First-principles data

* SiCl4 adsorbed on amorphous SiO2 with 4.1 Si-CH3 per nm², coverage 0.69 per nm², intact: RPA@PBEsol//r2SCAN+rVV10 (remark: not checked against measurements; one small patch, and a learned potential made the glass; at best metastable, as a reacted form is lower in r2SCAN+rVV10) adsorption energy E_ads (negative = exothermic) -0.31 eV
* (CH3)3CNH2* on Al-terminated Al3Ta(110): RPBE//rev-vdW-DF2 (remark: the same calculation in rev-vdW-DF2 missed its lab check) E_ads (negative if bound) -0.44 eV, formation energy relative to CH4(g), NH3(g) and H2(g) 2.89 eV
* Ti(OMe)4 adsorbed on hydroxylated anatase TiO2(001), with 4.7 terminal OH per nm², adsorbed as the whole molecule, 0.78 per square nanometre: HSE06-D3//r2SCAN+rVV10 (remark: not checked against measurements; the real surface's reconstruction is left out; counts from the monomer, though the vapour can be largely dimers) adsorption energy E_ads (negative = exothermic) -2.31 eV
* Br2 adsorption on OH- and H-covered Si(100)-2×1, one OH and one H per dimer, all OH on the same side of the row, adsorbed as the whole molecule, 0.85 per square nanometre: ωB97M-V//r2SCAN+rVV10 (remark: not checked against measurements; at best metastable, as a reacted form is lower in r2SCAN+rVV10) adsorption energy E_ads (negative = exothermic) -0.39 eV
* SiMe2Cl2 adsorbed on amorphous Al2O3 with 7.2 OH per nm², adsorbed as the whole molecule, 0.90 per square nanometre: RPBE-D3//r2SCAN+rVV10 (remark: not checked against measurements; one small patch, and a learned potential made the glass; the surface is metastable, as it has a lower form; at best metastable, as a reacted form is lower in r2SCAN+rVV10) adsorption energy E_ads (negative = exothermic) -0.68 eV
* WF6 adsorbate on a hydroxylated monoclinic HfO2(001) surface with a bridging OH coverage of 7.6 per nm², adsorbed as the whole molecule, 0.95 per square nanometre: rev-vdW-DF2//r2SCAN+rVV10 (remark: not checked against measurements) adsorption energy E_ads (negative = exothermic) -1.10 eV
* SiH4 adsorbed on Ru(0001) precovered with 11.8 Si per nm², 1.02 nm² cell: r2SCAN+rVV10//rev-vdW-DF2 (remark: the same calculation in rev-vdW-DF2 missed its lab check on clean surfaces; an adsorbed state may be short-lived; the layer has a lower arrangement that the search missed) E_ads (negative if bound) -0.25 eV
* Al(CH3)3 adsorbed on CH3-precovered Rh(111) with 7.0 CH3 per nm², supercell area of 1.01 nm²: RPBE//rev-vdW-DF2 (remark: the same calculation in rev-vdW-DF2 missed its lab check on clean surfaces) E_ads (negative if bound) 0.12 eV
* CH2NH/Pt(111) adsorption system: r2SCAN+rVV10//rev-vdW-DF2 (remark: the same calculation in rev-vdW-DF2 missed its lab check) E_ads (negative if bound) -1.91 eV, formation energy relative to CH4(g), NH3(g) and H2(g) 0.77 eV
* atomic N adsorbed on hydroxylated rutile SnO2(110), with 4.7 terminal OH and 4.7 bridging OH per nm², coverage 0.78 per nm²: rev-vdW-DF2//r2SCAN+rVV10 (remark: not checked against measurements; the gap nearly closes, so it's sensitive to the cell and method; a lower structure may have been missed; depends on the slab's thickness; at best metastable, as a reacted form is lower in r2SCAN+rVV10; a bond of the surface opens) adsorption energy E_ads (negative = exothermic) -1.67 eV, adsorption energy relative to ½ N2 3.49 eV
* SiH2Br2 adsorbed on Mo(321): rev-vdW-DF2 (remark: this method missed its lab check; some starts fell apart, so it may be short-lived) E_ads (negative if bound) -1.02 eV, formation energy relative to HBr(g), SiH4(g) and H2(g) -2.54 eV
* ZrCp(NMe2)3 adsorbed on bare NiSi(010), in the setting Pnma, whose b is the shortest axis, adsorbed as the whole molecule, 0.44 per square nanometre: rev-vdW-DF2 (remark: not checked against measurements; the thin slab distorts; the surface is metastable, as it has a lower form) adsorption energy E_ads (negative = exothermic) -2.25 eV
* HBr adsorbed on GaN(0001), with OH on three in four of the top Ga atoms and H2O on the rest, coverage 0.95 per nm², intact: HSE06-D3//r2SCAN+rVV10 (remark: not checked against measurements; the slab has an unscreened polarization field; the surface is metastable, as it has a lower form; at best metastable, as a reacted form is lower in r2SCAN+rVV10) adsorption energy E_ads (negative = exothermic) -0.25 eV
* CH4 adsorbed on Co/Si-terminated CoSi(100): optB88-vdW//rev-vdW-DF2 (remark: the same calculation in rev-vdW-DF2 missed its lab check) E_ads (negative if bound) -0.24 eV
* adsorbed Al(iPr-MeAMD)(C2H5)2 on CoAl(110) with both Al and Co in the top layer, iPr-amd: N,N'-diisopropylacetamidinate: RPBE//rev-vdW-DF2 (remark: the same calculation in rev-vdW-DF2 missed its lab check; some starts fell apart, so it may be short-lived) E_ads (negative if bound) 1.35 eV, E_f (vs. Al(s), CH4(g), NH3(g), H2(g)) 11.92 eV
* SiHMe3 adsorbed on bare amorphous InGaZnO4, adsorbed as the whole molecule, 0.86 per square nanometre: r2SCAN+rVV10 (remark: not checked against measurements; one small patch, and a learned potential made the glass; at best metastable, as a reacted form is lower in r2SCAN+rVV10) adsorption energy E_ads (negative = exothermic) -1.10 eV
* GeH4 adsorbed on AlN(0001) with NH2 on 3/4 of the top Al atoms and NH3 on the remaining 1/4, adsorbed as the whole molecule, 1.00 per square nanometre: RPBE-D3//r2SCAN+rVV10 (remark: not checked against measurements; the slab has an unscreened polarization field) adsorption energy E_ads (negative = exothermic) -0.23 eV
* CO2 adsorbed on Si-terminated NiSi2(111): optB88-vdW//rev-vdW-DF2 (remark: the same calculation in rev-vdW-DF2 missed its lab check) E_ads (negative if bound) -0.30 eV, formation energy relative to H2O(g), CH4(g) and H2(g) 1.58 eV
* AlCl3 adsorbed on hydroxylated wurtzite ZnO(10-10), with 3.0 terminal OH, 3.0 bridging OH and 3.0 H2O per nm², coverage 0.75 per nm², intact: RPBE-D3//r2SCAN+rVV10 (remark: not checked against measurements; counts from the monomer, though the vapour can be largely dimers; a bond of the surface opens) adsorption energy E_ads (negative = exothermic) -2.13 eV
* SiI3CH2CHCH2* on Si-terminated CoSi2(111): RPBE//rev-vdW-DF2 (remark: the same calculation in rev-vdW-DF2 missed its lab check) E_ads (negative if bound) 0.40 eV, energy of formation from CH4(g), SiH4(g), HI(g) and H2(g) 1.88 eV
* HF on TiN(111) with the next N layer replaced by a full layer of F, adsorbed as the whole molecule, 1.08 per square nanometre: rev-vdW-DF2 (remark: not checked against measurements; an idealized termination) adsorption energy E_ads (negative = exothermic) -0.13 eV
* (CH3)2AlCl adsorbed on unterminated Cu2O(111), adsorbed as the whole molecule, 0.81 per square nanometre: r2SCAN+rVV10 (remark: not checked against measurements; counts from the monomer, though the vapour can be largely dimers; the surface is metastable, as it has a lower form; at best metastable, as a reacted form is lower in r2SCAN+rVV10) adsorption energy E_ads (negative = exothermic) -2.81 eV
* SiHMe3 adsorbed on Si0.5Ge0.5(100)-(2×1), with one H on each dimer atom, adsorbed as the whole molecule, 0.82 per square nanometre: RPBE-D3//r2SCAN+rVV10 (remark: not checked against measurements; one random arrangement of the alloy) adsorption energy E_ads (negative = exothermic) -0.33 eV
* HF adsorbed on Cu(100), with half a layer of Cl in fourfold hollows (c(2×2)), adsorbed as the whole molecule, 0.99 per square nanometre: r2SCAN+rVV10 (remark: not checked against measurements) adsorption energy E_ads (negative = exothermic) -0.17 eV